We ran WC on the CoFe (100) surface [Cmmm] (film thickness 5.6 Å) and found that its density of states within about 0.2 eV of the Fermi level is 1.155 states/eV per atom, its spin polarisation near the Fermi level is -61.44 % and its largest spin moment on one atom is 2.788 μB. We ran AM05 on the (111) surface of bcc Fe [Im-3m] (5.6 Å film) and found that its density of states within about 0.2 eV of the Fermi level is 1.469 states/eV per atom, its spin polarisation near the Fermi level is -15.19 % and its largest spin moment on one atom is 2.977 μB. When the SnSiO4 (100) surface [P-421m] (film thickness 4.4 Å) is calculated with LDA, the mean distance to the nearest neighbour is 1.685 Å, the distance between the film's outermost nuclei is 3.994 Å and the shortest distance between two atoms is 1.623 Å. We ran PET-OMat-S (machine-learned potential) on the TiTaRuCo (110) surface [P4mm] (film thickness 8.7 Å) and found that its surface energy is 2.07 J/m2. When In5AlN6 [Cm] is calculated with GGA-PBEsol, the lattice constant a is 12.74 Å, the lattice constant b is 3.455 Å and the lattice constant c is 8.213 Å. We ran GGA-PBE on a V_As× center (site 1 of 5) in In2Al3As5 [Cm] (30-atom supercell) (remark: doubtful) and found that its net spin moment of the cell is 0.333 μB and its largest spin moment on one atom is 0.114 μB. We ran GGA-PBE on a V_Si× center (site 1 of 2) in Ge2Si [P3m1] (supercell size: 24 atoms, chemical potential limit: Ge-rich) and found that its formation energy is 2.23 eV. We ran WC on the SiSe2 (110) surface [I-42d] (film thickness 8.5 Å) (remark: doubtful: it includes the strain energy of another functional's geometry) and found that its surface energy is 0.57 J/m2. We ran PET-OMat-S (machine-learned potential) on SnPb2Se2Te [Immm] and found that its volume is 31.0 Å³/atom. When a S_N center (site 1 of 6) in Hf3TaNb2N6 [P3m1] (5.56% S-doped) is calculated with r²SCAN, the density of states within about 0.4 eV of the Fermi level is 0.300 states/eV per atom. We ran r²SCAN on a neutral Al vacancy (site 4 of 4) in GaAl2N3 [P3m1] (48-atom cell) and found that its net spin moment of the cell is 3 μB and its largest spin moment on one atom is 0.523 μB. We ran MACE-MPA-0 (machine-learned potential) on a neutral O vacancy in CdO [Fm-3m] (32-atom cell, Cd-rich) and found that its formation energy is 0.89 eV.